Computed values

* CaFe2PN (Cmcm): DFT (r2SCAN) Ca-site V<sub>zz</sub> 2.69 ×10²¹ V/m², EFG asymmetry parameter η at the Ca site 0.21, magnitude of e²qQ/h at the Ca site 2.65 MHz, highest ν<sub>NQR</sub>(Ca) 0.565 MHz, Fe-site V<sub>zz</sub> -2.25 ×10²¹ V/m², EFG asymmetry parameter η at the Fe site 0.69
* PbSnAt4 (P2/m): r2SCAN+rVV10 Pb-site V<sub>zz</sub> -0.46 ×10²¹ V/m², EFG asymmetry parameter η at the Pb site 0.11, Sn-site V<sub>zz</sub> -0.143 ×10²¹ V/m², EFG asymmetry parameter η at the Sn site 0.62
* Tl<sub>3</sub>Ac<sub>2</sub>SbTe<sub>6</sub> (C2/m, no. 12): r2SCAN+rVV10 Ac-site V<sub>zz</sub> 6.93 ×10²¹ V/m², EFG asymmetry parameter η at the Ac site 0.21, Sb-site V<sub>zz</sub> -4.32 ×10²¹ V/m², EFG asymmetry parameter η at the Sb site 0.45, magnitude of e²qQ/h at the Sb site 56.7 MHz, highest ν<sub>NQR</sub>(Sb) 16.4 MHz
* RbAgPtCl<sub>6</sub> (P312, no. 149): r2SCAN+rVV10 Rb-site V<sub>zz</sub> -2.58 ×10²¹ V/m², EFG asymmetry parameter η at the Rb site 0.00, magnitude of e²qQ/h at the Rb site 8.31 MHz, highest ν<sub>NQR</sub>(Rb) 4.16 MHz, Ag-site V<sub>zz</sub> 4.00 ×10²¹ V/m², EFG asymmetry parameter η at the Ag site 0.00
* Li<sub>3</sub>CuO<sub>2</sub> (Ibam, no. 72): DFT (r2SCAN) Cu-site V<sub>zz</sub> -9.72 ×10²¹ V/m², EFG asymmetry parameter η at the Cu site 0.78, magnitude of e²qQ/h at the Cu site 51.7 MHz, highest ν<sub>NQR</sub>(Cu) 28.4 MHz, O-site V<sub>zz</sub> 4.86 ×10²¹ V/m², EFG asymmetry parameter η at the O site 0.15
* C<sub>8</sub>H<sub>12</sub>CaN<sub>2</sub>O<sub>8</sub> (P2<sub>1</sub>/c, no. 14): r2SCAN+rVV10 Ca-site V<sub>zz</sub> -0.89 ×10²¹ V/m², EFG asymmetry parameter η at the Ca site 0.10, magnitude of e²qQ/h at the Ca site 0.874 MHz, highest ν<sub>NQR</sub>(Ca) 0.187 MHz, N-site V<sub>zz</sub> -8.19 ×10²¹ V/m², EFG asymmetry parameter η at the N site 0.10
* W9CoAl3C3 (P63/mmc): DFT (r2SCAN) Co-site V<sub>zz</sub> -4.79 ×10²¹ V/m², EFG asymmetry parameter η at the Co site 0.00, magnitude of e²qQ/h at the Co site 48.6 MHz, highest ν<sub>NQR</sub>(Co) 10.4 MHz, Al-site V<sub>zz</sub> 0.05 ×10²¹ V/m², EFG asymmetry parameter η at the Al site 0.91
* Mo2N (Pmmn): DFT (r2SCAN) N-site V<sub>zz</sub> -1.30 ×10²¹ V/m², EFG asymmetry parameter η at the N site 0.42, magnitude of e²qQ/h at the N site 0.644 MHz, highest ν<sub>NQR</sub>(N) 0.552 MHz
* Ca<sub>2</sub>Pd<sub>3</sub>Au (R-3m, no. 166): DFT (r2SCAN) Ca-site V<sub>zz</sub> -0.05 ×10²¹ V/m², EFG asymmetry parameter η at the Ca site 0.00, magnitude of e²qQ/h at the Ca site 0.049 MHz, highest ν<sub>NQR</sub>(Ca) 0.010 MHz, Pd-site V<sub>zz</sub> -11.3 ×10²¹ V/m², EFG asymmetry parameter η at the Pd site 0.04
* LaEuIr<sub>2</sub>B<sub>2</sub>N<sub>2</sub> (P4mm, no. 99): DFT (r2SCAN) La-site V<sub>zz</sub> -8.65 ×10²¹ V/m², EFG asymmetry parameter η at the La site 0.00, magnitude of e²qQ/h at the La site 43.1 MHz, highest ν<sub>NQR</sub>(La) 9.24 MHz
* K<sub>2</sub>CaNpF<sub>8</sub> (I-4m2, no. 119): r2SCAN+U Ca-site V<sub>zz</sub> -0.178 ×10²¹ V/m², EFG asymmetry parameter η at the Ca site 0.00, magnitude of e²qQ/h at the Ca site 0.176 MHz, highest ν<sub>NQR</sub>(Ca) 0.038 MHz, F-site V<sub>zz</sub> 4.59 ×10²¹ V/m², EFG asymmetry parameter η at the F site 0.13
* ZnGa<sub>12</sub>Al<sub>6</sub> (R-3, no. 148): DFT (r2SCAN) Zn-site V<sub>zz</sub> -1.83 ×10²¹ V/m², EFG asymmetry parameter η at the Zn site 0.00, magnitude of e²qQ/h at the Zn site 5.39 MHz, highest ν<sub>NQR</sub>(Zn) 1.62 MHz, Al-site V<sub>zz</sub> 0.92 ×10²¹ V/m², EFG asymmetry parameter η at the Al site 0.86